Computed values

The reaction Si-H* + AsH3 → Si-AsH2* + H2 on (2×1)-reconstructed Si₀.₅Ge₀.₅(100) with each dimer atom capped by one H (surface cell area 1.22 nm², p = 10 Pa) was studied in transition-state theory on rev-vdW-DF2//r²SCAN+rVV10 (remark: this method missed its lab check on sticking probabilities; one random arrangement of the alloy; with estimated vibrations), where its log10 of the net rate per site in s⁻¹, ignoring competing reactions (150 °C) equals -18.3, its log10 of the net rate per site in s⁻¹, ignoring competing reactions (250 °C) equals -14.5, its log10 of the net rate per site in s⁻¹, ignoring competing reactions (350 °C) equals -11.9 and its log10 of the net rate per site in s⁻¹, ignoring competing reactions (450 °C) equals -9.9.

Within r2SCAN, an excess Cu atom in non-crystalline ZrO₂ (+1 charge state, average over supercells) (remark: a learned potential made the glass) is found to have a Bader charge of Cu (at the start of migration) of 0.71 e, a net spin moment (at the start of migration) of 0 μB, a distance from Cu to its nearest atom (at the start of migration) of 1.92 Å and a strain energy of the glass (at the start of migration) of 0.64 eV.

Within LAK on r²SCAN geometries, SiGe (F-43m) with 6.25% of the Ge atoms replaced by Tl (1.5×10²¹ cm⁻³) (neutral dopants arranged periodically in an ordered alloy, fixed undoped r2SCAN cell, without spin-orbit interaction) (remark: not checked against measurements) is found to have a number of free holes per dopant of 1.

the Al(CH₃)₃ + NiCl₂ → Al(CH₃)₃Cl + NiCl reaction with all species adsorbed on Al/Ni-terminated NiAl(110) was studied in harmonic transition-state theory on rev-vdW-DF2 (remark: this method missed its lab check on barriers; close to its periodic image, so may depend on the cell's size; a lower path, on which other bonds change too, may exist; only an estimate, as no saddle converged; further bonds break past the saddle), where its log10 of the forward rate constant in s⁻¹ (200 °C, per site at unit coverages) equals 3.2, its log10 of the forward rate constant in s⁻¹ (300 °C, per site at unit coverages) equals 4.7, its log10 of the forward rate constant in s⁻¹ (400 °C, per site at unit coverages) equals 5.8 and its log10 of the backward rate constant in s⁻¹ (300 °C, per site at unit coverages) equals 8.0.